Simulation summary

vdW-DF3-opt1 predicts that Zr$_2$Ru (space group I4/mmm, tetragonal) has an E$_f$ of -0.43 eV per atom. GGA-PBEsol gives Hg$_3$Te$_2$I$_2$ (space group I2$_1$3, cubic) an E$_f$ of -0.31 eV per atom.